Computed values

With r2SCAN meta-GGA, we obtain for interstitial C next to interstitial H in 4H-SiC (P63mc) (4H polytype, charge 0, Cs symmetry, local vibrational mode: the 3rd highest of 7, shared by the defect's C and H) a fractional contribution of the defect's carbon atom to the kinetic energy of the mode of 0.42, a fraction of the mode's kinetic energy on one C atom 1.40 Å from the defect C atom of 0.40, a fractional contribution of the defect's hydrogen atom to the kinetic energy of the mode of 0.17 and a polar angle θ of the displacement relative to c (defect C) of 64 degrees.